DFT results

clean ruthenium (0001) versus OH-terminated amorphous HfO2 (6.7 OH/nm²), initial uptake of (cyclopentadienyl)tris(dimethylamido)hafnium after the inhibitor trimethylamine (100 Pa; a full layer wherever it stays), precursor pressure of 10 Pa / transition-state theory on rev-vdW-DF2//r2SCAN+rVV10 (no better than guessing on published processes) (remark: this method missed its lab check on sticking probabilities; first steps on ideal surfaces, not a film's selectivity; one patch of a glass that a learned potential made; this approach missed its lab check on selectivity; uptake on Ru(0001) may be too high) / log10[uptake rate on Ru(0001) / uptake rate on HfO2] at 150 °C -19.2 / log10[uptake rate on Ru(0001) / uptake rate on HfO2] at 250 °C -17.6 / log10[uptake rate on Ru(0001) / uptake rate on HfO2] at 350 °C -16.2